First-principles data

crystal, space group, case, method, remark, result
Al/Ru-terminated RuAl(110) with adsorbed CHOH, -, -, r²SCAN+rVV10//rev-vdW-DF2, the same calculation in rev-vdW-DF2 missed its lab check; the slab's lower magnetic state isn't used, "ΔEf (vs. CH₄(g), H₂O(g), H₂(g)) 0.97 eV"
bulk crystalline YF₃, Pnma, etch reaction YF3(s) + 3 HBr(g) → YBr3(g) + 3 HF(g), HSE06-D3(BJ)//r²SCAN+rVV10, only r2SCAN+rVV10 has a lab check's verdict, energy change of the overall reaction per etched atom 4.26 eV
pristine GaAs (110) facet, -, "surface Ga atom (bonded to 3 As, and to O of the adsorbate; 0.4 Å below the adsorbate-free surface's top heavy atom; one of 3 alike) beside reacted N2O (split into N2 (with no bond to the surface) and O (on Ga)), adsorbate coverage of 0.74 per nm²", r²SCAN+rVV10, other products may be lower, min. Ga-As bond distance 2.45 Å; max. Ga-As bond distance 2.65 Å; substrate–adsorbate bond distance d(Ga–O) 2.01 Å
θ-Al2O3, C2/m, "F on O's site next to N on O's site, charge +1, spin 1/2, on the O site with 3 Al at a mean 1.83 Å and the O site with 3 Al at a mean 1.79 Å, about C1 symmetry, nucleus: O with 3 Al at 1.76 to 1.89 Å, 2.72 Å from the atom with the most spin", DD-PBE0 on HSE06 geometries, -, isotropic part of the ¹⁷O hyperfine tensor -2.52 MHz; anisotropic part b of the ¹⁷O hyperfine interaction (A∥ = a_iso + 2b) -2.58 MHz; ¹⁷O nuclear quadrupole coupling e²Qq/h 3.34 MHz; net spin within the atom's Voronoi cell 0.012 electrons